[r²SCAN with HSE06's shift] amorphous Zr0.36Hf0.26La0.26Mg0.12O1.75 (remark: a learned potential made the glass): computed band gap energy by the Tauc method = 5.32 eV, refractive index at a wavelength of 633 nm = 2.078